formula, space group, case, functional, computed bandgap [eV]
NbMo4, Fmmm, -, HSE12s, 0.00
AgCu2Mg, "I4/mmm, #139", -, hybrid DFT (HSE06), 0.00
ZnSbTe, Pmn21, -, DFT (PBEsol), 0.00
Ge4PbS2SnTe4, "Cm, #8", "ε_biax = +3% in the (001) plane, all other strains zero", optB88-vdW, 0.60
Ba2PdO3, Immm, -, HISS, 2.71
Na2PS4Tl, "I-42m, #121", -, DD-r2SCANH, 4.40
Co4Ga3Mn, "R-3m, #166", ε_biax = -1.2% in the (0001) plane, r2SCAN+rVV10, 0.00
AsCa2LiNaP, "Pm, #6", 2:2 superlattice, r2SCAN+D3(BJ), 2.04
Sc2InAlN4, P4mm, -, ωB97X, 6.18
Tl2MnSnS4, I-42m, -, CAM-B3LYP, 4.06
HfNb3P2, "I4mm, #107", -, DFT (PBEsol), 0.00
As2In5NP2, "R3m, #160", ε_biax = -0.8% in the (0001) plane, r2SCAN50, 1.39